First-principles data

compound; symmetry; case; method; remark; isotropic ¹³⁹La hyperfine coupling a [MHz]; axial ¹³⁹La hyperfine coupling b (A∥ = a + 2b) [MHz]
hexagonal La2O3; P-3m1; Co on La's site, charge 0, spin 2, about Cs symmetry, nucleus: La with 7 O at 2.36 to 2.73 Å, 3.9 Å from the atom with the most spin, mean of 2 alike; r²SCAN on HSE06 geometries; "hardly checked against measurements for such a metal; the isotropic part lacks core polarization"; 4.50; 0.91